Calculated properties

At the HSE06 level, CoMgMnPt (P-42m, no. 111) (+2% (100) biaxial strain, out-of-plane dimension fixed) shows a theoretical energy band gap of 0.00 eV.